Simulation summary

| formula | symmetry | system | theory | remark | result |
|---|---|---|---|---|---|
| monoclinic InGaZnO4 | No. 10 | Sn incorporated on the In sublattice next to a Zn antisite on the Ga site, Ga and Zn ordered in rows, charge 0, on the In site with 6 O at 2.17 to 2.23 Å, atom: Sn with 6 O at 2.08 to 2.13 Å, part of the defect | PBEsol ΔSCF on r2SCAN geometries | such values missed their lab check, which had only other elements | Sn 3d binding energy minus that of tin substituting for gallium in charge state +1 -0.59 eV |
| rutile SnO2 | No. 136 | Zr incorporated on the Sn sublattice, charge 0, atom: Sn with 6 O at 2.05 to 2.07 Å, 3.7 Å from the defect | HSE06 ΔSCF on r2SCAN geometries | such values missed their lab check, which had only other elements | ΔEB(Sn 3d) relative to the perfect crystal -0.01 eV |
| cubic Y2O3 | - | Sn incorporated on the Y sublattice, charge -1, on the Y site with 6 O at 2.28 Å, atom: Sn with 6 O at 2.37 to 2.55 Å, part of the defect | PBEsol ΔSCF on r2SCAN geometries | such values missed their lab check, which had only other elements | Sn 3d binding energy minus that of tin substituting for yttrium in charge state +1 -1.31 eV |
| ZnO | - | Sn incorporated on the Zn sublattice next to interstitial H, charge +1, atom: Sn with 3 O at 2.09 to 2.10 Å, part of the defect | PBEsol ΔSCF on r2SCAN geometries | such values missed their lab check, which had only other elements | Sn 3d binding energy minus that of tin substituting for zinc in charge state +2 -1.53 eV |
| α-SnO | P4/nmm | vacancy of O, charge +2, atom: Sn with 3 O at 2.12 to 2.18 Å, 2.4 Å from the defect | PBEsol ΔSCF on r2SCAN geometries | such values missed their lab check, which had only other elements; less sure, as charge may have moved towards the hole | ΔEB(Sn 3d) relative to the perfect crystal 0.36 eV |
| monoclinic HfO2 | - | Sn incorporated on the Hf sublattice next to interstitial H, charge +1, atom: Sn with 7 O at 2.02 to 2.35 Å, part of the defect | PBEsol ΔSCF on r2SCAN geometries | such values missed their lab check, which had only other elements | Sn 3d binding energy minus that of tin substituting for hafnium in charge state 0 0.40 eV |
| cubic diamond (C) | - | Sn–vacancy pair, charge -2, atom: Sn with 14 C at 2.08 to 2.70 Å, part of the defect | HSE06 ΔSCF on r2SCAN geometries | such values missed their lab check, which had only other elements | Sn 3d binding energy minus that of tin substituting for carbon in charge state 0 -2.64 eV |
| Ge | - | N substitutional next to a Sn substitutional, at the measured lattice, charge +1, atom: Sn with 1 N at 2.29 Å and 3 Ge at 2.63 to 2.64 Å, part of the defect | r2SCAN ΔSCF | such values missed their lab check, which had only other elements; one k-point can split like atoms by about 0.3 eV; less sure, as charge may have moved towards the hole | Sn 3d binding energy minus that of tin substituting for germanium in charge state 0 0.78 eV; final-state component of the Sn 3d CLS (vs. Sn_Ge with q = 0) 0.03 eV |
| Si | - | Sn substitutional next to interstitial Cu, charge +1, atom: Sn with 4 Si at 2.53 to 2.59 Å and 1 Cu at 2.77 Å, part of the defect | r2SCAN ΔSCF | such values missed their lab check, which had only other elements; one k-point can split like atoms by about 0.3 eV | Sn 3d binding energy minus that of tin substituting for silicon in charge state 0 0.43 eV; initial-state term of ΔEB(Sn 3d) (reference: Sn on the Si site, defect charge 0) 0.46 eV; final-state component of the Sn 3d CLS (vs. Sn_Si with q = 0) -0.03 eV |
| α-quartz SiO2 | No. 154 | Ge incorporated on the Si sublattice next to Sn incorporated on the Si sublattice, charge 0, atom: Sn with 4 O at 1.91 to 1.92 Å, part of the defect | r2SCAN ΔSCF | such values missed their lab check, which had only other elements | Sn 3d binding energy minus that of tin substituting for silicon in charge state 0 -0.05 eV; initial-state term of ΔEB(Sn 3d) (reference: Sn on the Si site, defect charge 0) -0.01 eV; final-state component of the Sn 3d CLS (vs. Sn_Si with q = 0) -0.04 eV |